Simulation summary

RPBE gives an added Ir atom in CoSi2 (space group Fm-3m) (having taken the site of one Co, which it pushed off) (remark: not checked against measurements) a formation energy relative to that of Ir's most stable site (extreme Co-rich limit, where a native defect costs no energy) of 0.07 eV, a formation energy relative to that of Ir's most stable site (extreme Si-rich limit, where a native defect costs no energy) of 0.97 eV and a formation energy relative to that of Ir's most stable site (chemical potentials midway between their two extremes) of 0.52 eV.